Simulation summary

formula & symmetry & case & method & remark & surface energy σ [J m⁻²] & lab value \\
\hline
Hf2Zr2C3N(11-20) slab & R-3m & 6.5 Å film & DFT-LDA & doubtful: it includes the strain energy of another functional's geometry & 3.7 & - \\
L12 Fe3Pd(111) slab & - & 8.6 Å film & GGA-PBE & - & 1.8 & - \\
TiCrO4(100) slab & Pmn2_1 & 4.4 Å film & GGA-PBEsol & - & 1.3 & - \\
Ge(0001) slab & P6_3/mmc & 7.4 Å film & GGA-PBEsol & doubtful & 0.5 & Ge (Fd-3m): surface energy 1.06 J/m² ({111} implied) \\
NiH & Fm-3m & (110) surface, 5.3 Å film & PET-OMat-S (machine-learned potential) & - & 1.5 & - \\
HfNbN2 & Pmmn & (001) surface, 15.8 Å film & PET-OMAD-S (machine-learned potential) & - & 2.0 & - \\
Ag3O4 & P21/c & (010) surface, 4.6 Å film & r2SCAN+D3(BJ) & doubtful: it includes the strain energy of another functional's geometry & 1.3 & - \\
ZrN(10-10) slab & P6_3/mmc & 8.2 Å film & GGA-PBE & doubtful: it includes the strain energy of another functional's geometry & 1.6 & - \\
K2AgTaS4(010) slab & Fddd & 13.5 Å film & LAK & doubtful: it includes the strain energy of another functional's geometry & 0.2 & - \\
B2 NiAl(110) slab & - & 10.1 Å film & GGA-PBEsol & - & 1.8 & - \\
BaGe5(110) slab & Imma & 6.3 Å film & WC & doubtful: it includes the strain energy of another functional's geometry & 0.7 & - \\
ordered In0.25Ga0.25Al0.5P(11-20) slab & P3m1 & 3.9 Å film & SCAN & doubtful: it includes the strain energy of another functional's geometry & 0.7 & - \\
CoCu4(100) slab & C2/m & 14.6 Å film & GGA-PBE & doubtful: it includes the strain energy of another functional's geometry & 1.6 & - \\
α-cristobalite SiO2(100) slab & - & 10.1 Å film & BKS (force field) & - & 2.8 & SiO2 (phase not stated): mean surface energy 0.3 J/m² \\
HfMoCN(11-20) slab & P3m1 & 6.0 Å film & r2SCAN meta-GGA & doubtful: it includes the strain energy of another functional's geometry & 2.7 & - \\
ordered SrClBr0.5I0.5(11-20) slab & R3m & 4.8 Å film & PBE+D3 & doubtful: it includes the strain energy of another functional's geometry & 0.3 & - \\